According to r2SCAN+rVV10, the reaction Si-N + CH3OH → Si-OCH3 + H-N of one molecule with one Si-N bond in amorphous SiBCN with 8 at.% H (Si28B24N54C8H10 model) (at one 1.75 Å bond picked as typical, with the attacked Si bonded to 4 N, and the leaving N to 3 Si at angles of 99° and 125° to the bond) (remark: the glass is a bond-switching model; other bonds change too; this glass's gap and easiest reactions may be those of defects; the attacked bond doesn't fully break) has a ΔE_ZPE at the TS (vs. free gas + empty glass) of -0.01 eV and a ΔE_ZPE for the reaction (starting from the free gas and the empty glass) of 0.10 eV.
According to r2SCAN+rVV10, the reaction Ca-O + NH3 → Ca-NH2 + H-O of one molecule with one Ca-O bond in vitreous CaMgSi2O6 (at one 2.31 Å bond picked for a low transition state and for a low product, with the attacked Ca bonded to 6 O, and the leaving O to 1 Si and 2 Ca at angles of 108° and 132° to the bond) (remark: a learned potential made the glass; other bonds change too; the attacked bond doesn't fully break) has a ΔE_ZPE at the TS (vs. free gas + empty glass) of 0.05 eV and a ΔE_ZPE for the reaction (starting from the free gas and the empty glass) of 0.06 eV.
At the r2SCAN+rVV10 level, the reaction Hf-O + H2S → Hf-SH + H-O of one molecule with one Hf-O bond in amorphous HfSiO4 (at one 2.09 Å bond picked for a low transition state, with the attacked Hf bonded to 6 O, and the leaving O to 3 Hf at angles of 97° and 151° to the bond) (remark: a learned potential made the glass; other bonds change too; the attacked bond doesn't fully break) shows a ΔE_ZPE at the TS (vs. free gas + empty glass) of 0.01 eV and a ΔE_ZPE for the reaction (starting from the free gas and the empty glass) of 0.14 eV.
According to r2SCAN+rVV10, the reaction Si-O + CH3OH → Si-OCH3 + H-O of one molecule with one Si-O bond in vitreous Zn2SiO4 (at one 1.58 Å bond picked for a low transition state, with the attacked Si bonded to 4 O, and the leaving O to 1 Si and 1 Zn at an angle of 136° to the bond) (remark: a learned potential made the glass; other bonds change too; rough, as the saddle's unstable mode wasn't resolved; the attacked bond doesn't fully break; a higher saddle may lie on the way; counted from a lower form of the glass) has a ΔE_ZPE at the TS (vs. free gas + empty glass) of 0.05 eV.
At the r2SCAN+rVV10 level, the reaction Si-O + HF → Si-F + H-O of one molecule with one Si-O bond in amorphous Na2Si2O5 (at one 1.67 Å bond picked as typical, with the attacked Si bonded to 4 O, and the leaving O to 2 Si at an angle of 128° to the bond) (remark: a learned potential made the glass; other bonds change too; the highest of 2 saddles; rough, as the saddle's unstable mode wasn't resolved) shows a ΔE_ZPE at the TS (vs. free gas + empty glass) of 0.08 eV.
According to r2SCAN+rVV10, the reaction Si-N + HCl → Si-Cl + H-N of one molecule with one Si-N bond in vitreous Si4O5N2 (at one 1.73 Å bond picked as typical, with the attacked Si bonded to 2 O and 2 N, and the leaving N to 3 Si at angles of 123° and 125° to the bond) (remark: a learned potential made the glass; rough, as the saddle's unstable mode wasn't resolved; the attacked bond doesn't fully break; a higher saddle may lie on the way) has a ΔE_ZPE at the TS (vs. free gas + empty glass) of 0.04 eV.
According to r2SCAN+rVV10, the etch step (*O)3Si(OH) + HF(g) + NH3(g) → (*O)3SiF + H2O(g) + NH3(g) (HF replacing OH, with NH3 as the proton's relay) on α-cristobalite SiO2(101) with 4.9 single silanols per nm² (1.63 nm² cell) (remark: the saddle covers only a later part of the step) has a difference in zero-point vibrational energy between the transition state and the separated reactants of 0.21 eV.
According to r2SCAN+rVV10, the reaction RuCp2 → Ru(C5H5)* + C5H5* (dissociative adsorption) on bare Mo(110) (1.12 nm² cell) (remark: the saddle covers only a later part of the step) has a change in the transition-state energy on including ZPE, versus separated reactants of -0.15 eV.
According to r2SCAN+rVV10, the reaction PH3(g) → PH2* + H* (dissociative adsorption) at two neighbouring top atoms (bare C and bare C) on (111) surface of diamond covered with hydrogen except at the reaction site (0.88 nm² cell) (remark: a structure isn't fully relaxed; its electronic state is in doubt) has a change in the transition-state energy on including ZPE, versus separated reactants of 0.00 eV, a zero-point energy correction to the adsorption energy before reaction of 0.04 eV and a change in zero-point energy from the separated reactants to the product of 0.23 eV.